Crystal, Space group, System, Theory, Electron affinity [eV]
Ra₂GeO₄, I4/mmm, "(001) facet, slab thickness = 13.3 Å", GGA-PBEsol, 1.00